Calculated properties

MoPtNi2 [I-4m2]
functional: SevenNet-0 (machine-learned potential)
remark: doubtful: it relaxed to a cell whose proportions differ from the given one's by over 8%
volume per atom: 13.1 Å3/atom

KLuSe2 [#164], +1% (10-10) biaxial strain
functional: GGA-PBEsol
volume per atom: 27.8 Å3/atom

Ba2SrSnSe3S [#6]
functional: PET-MAD-S 1.6 (machine-learned potential)
volume per atom: 32.0 Å3/atom

Cu5Au [#10]
functional: GGA-PBEsol
volume per atom: 12.3 Å3/atom